DFT results

Calculations on interstitial Ir in 4H-SiC [P63mc] (4H polytype, charge +1) with DFT-r2SCAN (remark: such values missed their lab check; the frozen core may make Si's shifts 10 to 20% too large) yield an initial-state Si 2p binding-energy shift from the perfect crystal (mean over 2 atoms 2.2 Å from the defect's centre) of 0.65 eV, an initial-state Si 2p binding-energy shift from the perfect crystal (one atom 2.5 Å from the defect's centre, the lower in value of 2 sorts there) of 0.23 eV, an initial-state Si 2p binding-energy shift from the perfect crystal (one atom 2.5 Å from the defect's centre, the higher in value of 2 sorts there) of 0.88 eV, an initial-state Si 2p binding-energy shift from the perfect crystal (mean over 2 atoms 2.7 Å from the defect's centre) of 0.49 eV and an initial-state Si 2p binding-energy shift from the perfect crystal (one atom 3.3 Å from the defect's centre) of 0.60 eV.
With DFT-r2SCAN, we obtain for the Se_Si–Te_Si pair in diamond cubic Si (net charge +2 e) (remark: such values missed their lab check; one k-point can split like atoms by about 0.3 eV; the frozen core may make Si's shifts 10 to 20% too large) an initial-state Si 2p binding-energy shift from the perfect crystal (mean over 3 atoms 2.8 Å from the defect's centre) of 1.29 eV, an initial-state Si 2p binding-energy shift from the perfect crystal (mean over 3 atoms 3.7 Å from the defect's centre) of 1.09 eV, an initial-state Si 2p binding-energy shift from the perfect crystal (mean over 3 atoms 3.9 Å from the defect's centre) of 0.64 eV, an initial-state Si 2p binding-energy shift from the perfect crystal (mean over 3 atoms 4.3 Å from the defect's centre) of 0.47 eV and an initial-state Si 2p binding-energy shift from the perfect crystal (mean over 3 atoms 4.9 Å from the defect's centre) of 0.45 eV.